Relaxed structures from a DFT study of the gas-phase abstraction Sc(Me-amd)3 + CH3 → Sc(CH3NC(CH2)NCH3)(Me-amd)2 + CH4; Me-amd: N,N'-dimethylacetamidinate

They can include metastable forms and fragments. Learned potentials proposed many of the starting structures.

A free molecule (12 C, 26 H, 6 N and 1 Sc atoms, doublet), relaxed in ωB97X-D3(BJ):
45
pbc="F F F"
Sc -0.055 0.002 -0.121
C -1.664 -0.144 -3.856
H -1.075 0.134 -4.73
H -2.695 -0.467 -4.009
C -1.094 -0.083 -2.523
N -1.774 -0.407 -1.418
C -3.15 -0.832 -1.456
H -3.825 -0.073 -1.895
H -3.297 -1.776 -2.017
H -3.493 -1.01 -0.426
N 0.165 0.3 -2.282
C 1.076 0.669 -3.335
H 2.052 0.912 -2.889
H 0.744 1.561 -3.901
H 1.247 -0.146 -4.064
C 0.339 -3.429 0.265
H 0.96 -4.044 -0.415
H 0.427 -3.868 1.278
H -0.707 -3.551 -0.054
N 0.68 -2.03 0.225
C 1.896 -1.597 0.542
C 2.991 -2.546 0.966
H 3.937 -2.031 1.171
H 3.16 -3.296 0.178
H 2.682 -3.092 1.87
N 2.041 -0.281 0.454
C 3.273 0.397 0.776
H 4.109 0.117 0.107
H 3.604 0.222 1.818
H 3.118 1.481 0.666
C -1.655 -0.273 2.946
H -1.605 -1.364 2.811
H -2.72 -0.01 3.088
H -1.122 -0.038 3.886
N -1.067 0.36 1.79
C -0.936 1.676 1.676
C -1.398 2.67 2.714
H -0.544 3.271 3.061
H -2.122 3.367 2.265
H -1.865 2.186 3.58
N -0.349 2.065 0.548
C -0.125 3.457 0.252
H -1.062 4.046 0.213
H 0.545 3.953 0.981
H 0.35 3.539 -0.737

The reactants' complex (13 C, 30 H, 6 N and 1 Sc atoms, doublet), relaxed in ωB97X-D3(BJ):
50
pbc="F F F"
Sc -0.265 0.106 0.301
C -0.851 2.973 2.17
H -1.764 3.584 2.034
H -0.043 3.459 1.603
H -0.575 3.027 3.241
N -1.003 1.62 1.697
C -1.881 0.782 2.239
C -2.799 1.205 3.361
H -3.473 0.4 3.676
H -2.201 1.524 4.229
H -3.401 2.071 3.047
N -1.861 -0.432 1.704
C -2.755 -1.488 2.111
H -3.822 -1.223 1.987
H -2.606 -1.8 3.162
H -2.567 -2.369 1.48
C 2.368 2.053 -0.87
H 3.113 1.643 -1.578
H 1.635 2.622 -1.462
H 2.894 2.776 -0.217
N 1.675 1.03 -0.128
C 2.327 0.133 0.602
C 3.835 0.115 0.681
H 4.208 -0.617 1.406
H 4.246 -0.129 -0.312
H 4.212 1.112 0.954
N 1.537 -0.74 1.218
C 2.045 -1.824 2.022
H 2.623 -1.477 2.899
H 1.194 -2.405 2.409
H 2.687 -2.525 1.454
C -0.435 -2.88 -1.476
H 0.083 -3.367 -0.636
H 0.186 -3.036 -2.378
H -1.388 -3.422 -1.631
N -0.63 -1.487 -1.161
C -1.14 -0.636 -2.043
C -1.521 -1.069 -3.438
H -0.613 -1.376 -3.982
H -2.018 -0.272 -4.003
H -2.187 -1.944 -3.394
N -1.249 0.609 -1.592
C -1.721 1.699 -2.41
H -1.701 2.623 -1.813
H -1.094 1.875 -3.305
H -2.764 1.56 -2.754
C 2.368 -1.022 -2.78
H 1.734 -0.141 -2.897
H 3.055 -1.323 -3.574
H 2.301 -1.596 -1.855
